Calculated properties

According to r2SCAN, CaO6Pt2 (P-31m, no. 162) has an absolute local spin moment on Pt including SOC of 0.26 μB, an absolute local spin moment on O including SOC of 0.15 μB and a net spin magnetic moment including spin–orbit interaction of 1.64 μB per formula unit.

At the r2SCAN level, Ba3Gd2IrO9 (P-3m1, no. 164) shows an absolute local spin moment on Gd including SOC of 6.75 μB, an absolute local spin moment on Ir including SOC of 1.10 μB and a net spin magnetic moment including spin–orbit interaction of 11.10 μB per formula unit.

At the r2SCAN level, Ca3CrN8Ta3 (R-3m, no. 166) shows an absolute local spin moment on Cr including SOC of 2.37 μB.

According to r2SCAN+rVV10, Am2RbS8Sb (Cm, no. 8) has an absolute local spin moment on Am including SOC of 5.28 μB, an absolute local spin moment on S including SOC of 0.12 μB and a net spin magnetic moment including spin–orbit interaction of 9.69 μB per formula unit.

According to r2SCAN+U, O24P6Ti3V2W (R3, no. 146) has an absolute local spin moment on V including SOC of 2.31 μB, an absolute local spin moment on W including SOC of 1.42 μB and a net spin magnetic moment including spin–orbit interaction of 3.96 μB per formula unit.

At the r2SCAN level, RbNp(AsO4)2 (R-3) shows an absolute local spin moment on Np including SOC of 1.60 μB and a net spin magnetic moment including spin–orbit interaction of 1.76 μB per formula unit.

At the r2SCAN level, Na4PuO4(OH)3·2H2O (P-1, no. 2) shows an absolute local spin moment on Pu including SOC of 0.90 μB and a net spin magnetic moment including spin–orbit interaction of 0.94 μB per formula unit.

According to r2SCAN+rVV10, Ag3Cl6I2Pu (C2/m, no. 12) has an absolute local spin moment on Pu including SOC of 3.76 μB.

At the r2SCAN+U level, CuIrMg2O6 (P21/c, no. 14) shows an absolute local spin moment on Cu including SOC of 0.59 μB and an absolute local spin moment on Ir including SOC of 0.94 μB.

According to r2SCAN, F12Mg3NpRb2 (R-3m, no. 166) has an absolute local spin moment on Np including SOC of 2.52 μB and a net spin magnetic moment including spin–orbit interaction of 2.87 μB per formula unit.

At the r2SCAN+rVV10 level, MnPt2Se6 (C2/m) shows an absolute local spin moment on Mn including SOC of 3.27 μB.

According to r2SCAN, CrIr2Ni2 (Immm, no. 71) has an absolute local spin moment on Cr including SOC of 2.20 μB and an absolute local spin moment on Ni including SOC of 0.26 μB.

At the r2SCAN+rVV10 level, Mn2AsTe2 (R-3m) shows an absolute local spin moment on Mn including SOC of 3.84 μB, an absolute local spin moment on As including SOC of 0.19 μB, an absolute local spin moment on Te including SOC of 0.17 μB and a net spin magnetic moment including spin–orbit interaction of 7.26 μB per formula unit.

According to r2SCAN+U, Br6MnNp (R-3, no. 148) has an absolute local spin moment on Mn including SOC of 4.56 μB, an absolute local spin moment on Np including SOC of 2.90 μB and a net spin magnetic moment including spin–orbit interaction of 7.88 μB per formula unit.

According to r2SCAN, Ce2La3N6Np (C2/m, no. 12) has an absolute local spin moment on Ce including SOC of 0.51 μB and an absolute local spin moment on Np including SOC of 2.52 μB.

According to r2SCAN+U, CuGeO6Te (C2/c, no. 15) has an absolute local spin moment on Cu including SOC of 0.77 μB.

According to r2SCAN+rVV10, CrCsCuSe2Te (P21/m, no. 11) has an absolute local spin moment on Cr including SOC of 2.87 μB and a net spin magnetic moment including spin–orbit interaction of 2.71 μB per formula unit.

At the r2SCAN level, PuSn2 (I41/amd) shows an absolute local spin moment on Pu including SOC of 4.90 μB.

According to r2SCAN, CmIr3P (I4mm, no. 107) has an abs(m_s) on Cm (SOC) of 6.54 μB and a net spin magnetic moment including spin–orbit interaction of 6.57 μB per formula unit.

At the r2SCAN+rVV10 level, EuGe2Na4Te6 (C2, no. 5) shows an absolute local spin moment on Eu including SOC of 6.82 μB.

At the r2SCAN level, GePt2V (Pmma, no. 51) shows an absolute local spin moment on V including SOC of 1.42 μB.

At the r2SCAN+rVV10 level, Cr5RbTe8 (C2/m, no. 12) shows an absolute local spin moment on Cr including SOC of 3.21 μB, an absolute local spin moment on Te including SOC of 0.17 μB and a net spin magnetic moment including spin–orbit interaction of 15.18 μB per formula unit.

According to r2SCAN, CaRhSbO6 (P-31c) has an absolute local spin moment on Rh including SOC of 0.85 μB, an absolute local spin moment on O including SOC of 0.14 μB and a net spin magnetic moment including spin–orbit interaction of 1.99 μB per formula unit.

At the r2SCAN level, Al2PuCmO6 (Cm) shows an absolute local spin moment on Pu including SOC of 4.30 μB, an abs(m_s) on Cm (SOC) of 6.27 μB and a net spin magnetic moment including spin–orbit interaction of 1.98 μB per formula unit.